Computed values

compound; space group; system; functional; remark; result
Ag3Cu3N2; P-4m2; -0.75% uniaxial strain along [110]; LDA; -; hole eff. mass (directional harmonic avg.) 0.254 m_0
SbPO5; C2/c; [010]–[100] shear strain: +3.6%; LDA; doubtful; hole eff. mass (directional harmonic avg.) 2.869 m_0
bismuth oxybromide; Pnma; (001) plane strained biaxially by +0.75%; r2SCAN; -; "hole eff. mass (directional harmonic avg.) 1.112 m_0; ΔE vs. the undeformed cell 0.648 meV atom⁻¹; average in-plane normal stress (+ tensile, − compressive) 0.616 GPa"
arsenic trichloride; -; 2D sheet; LDA; -; hole eff. mass (directional harmonic avg.) 2.646 m_0
Zr3Ge3N8; R3; -; revTPSS; doubtful; hole eff. mass (directional harmonic avg.) 2.089 m_0
MgZn3S2Te2; P3m1; -; PBE; -; "hole eff. mass (directional harmonic avg.) 0.255 m_0; GH 23.09 GPa; VRH-averaged elastic modulus E 60.06 GPa; elastic stiffness c11 83.31 GPa; elastic stiffness c12 37.76 GPa"
ordered Sc0.5In0.25Al0.25N; P4/mmm; -; rSCAN; -; hole eff. mass (directional harmonic avg.) 0.340 m_0
In2CuAuO4; C2/m; uniaxial [100] strain of -0.8%; PBEsol; doubtful: the gap is so narrow that the bands may be inverted; hole eff. mass (directional harmonic avg.) 1.056 m_0
GeC3O8; C2; uniaxially strained by +3% along [100], zero transverse strain; PBEsol; -; "hole eff. mass (directional harmonic avg.) 2.029 m_0; ΔE vs. the undeformed cell 3.160 meV atom⁻¹; σ (uniaxial, tension positive) 4.442 GPa"
ordered MoSe0.5S1.5; -; 2D sheet, biaxially strained in plane by -0.8%; PBE; -; "hole eff. mass (directional harmonic avg.) 0.609 m_0; ΔE vs. the undeformed cell 2.119 meV atom⁻¹; average in-plane stress (tensile positive) -1.286 N/m"
ordered CdS0.5Se0.5; I212121; -; r2SCAN; -; hole eff. mass (directional harmonic avg.) 0.334 m_0
ordered Mg0.4Zn0.6O; Cm; uniaxial [100] strain of +0.5%; LDA; doubtful; hole eff. mass (directional harmonic avg.) 0.735 m_0
Na5Sb5P6H2; Cm; [100]–[010] shear strain: +4.5%; PBE; -; "hole eff. mass (directional harmonic avg.) 0.726 m_0; ΔE vs. the undeformed cell 1.670 meV atom⁻¹; shear stress 0.500 GPa"
ScInSiGeO7; P1; +2.4% biaxial strain in the (001) plane; PBE; doubtful; hole eff. mass (directional harmonic avg.) 2.287 m_0
Rb5CuSe3; P-62m; +3% biaxial strain in the (11-20) plane; r2SCAN; doubtful; hole eff. mass (directional harmonic avg.) 3.093 m_0
InGa3SeS3; P3m1; -; rSCAN; -; hole eff. mass (directional harmonic avg.) 0.381 m_0